Crystal; Symmetry; Case; Functional; Remark; Result; experimental value
Bi₂TeO₆; Ccce; at the lattice parameters of Bi₂SeO₆; evGW@r2SCAN; -; calculated smallest direct gap 3.091 eV; -
Mg3ZnO4; Pmm2; -; r2SCAN; -; calculated smallest direct gap 3.534 eV; -
PbTe; P6₃/mmc; ε_[112̄0] = +0.8%, uniaxial; PBEsol0; -; "calculated smallest direct gap 0.876 eV; energy relative to the unstrained cell 0.266 meV/atom; uniaxial stress, positive in tension 0.313 GPa"; unstrained PbTe (rocksalt, Fm-3m): smallest direct gap 0.32 eV (300 K)
wurtzite CdO; P63mc; +2% uniaxial strain along [1-100], other dimensions held; HSE06; -; calculated smallest direct gap 0.861 eV; unstrained CdO (phase not stated): smallest direct gap 2.28 eV (100 K, thermoreflectance)
GaPSiSe; P3m1; on the lattice of GaPSiS; HSE06+D3(BJ); -; calculated smallest direct gap 2.668 eV; -
AlIn6GaN8; P3m1; -; PBEsol; doubtful: the gap is so narrow that the bands may be crossed or inverted; calculated smallest direct gap 0.063 eV; -
ZnSr₂Te₂F₂; P4̄m2; -; GW (G0W0@r2SCAN); -; calculated smallest direct gap 3.278 eV; -
K₂SbO₃F; I4mm; -; PBEsol+D3; -; calculated smallest direct gap 1.218 eV; -